Ge(100)-2×1:H, with a single H on every dimer atom, reaction Ge-H* + PH2(tBu) → Ge-PH(tBu)* + H2 (PH2(tBu) = (tert-butyl)phosphine), 1.28 nm² of surface per supercell by rev-vdW-DF2//r2SCAN+rVV10 (remark: not checked against measurements) -> ΔE, separated reactants → adsorbed products -0.55 eV, overall energy change of reaction from isolated reactants to isolated products -0.50 eV, desorption energy of the gaseous by-product 0.05 eV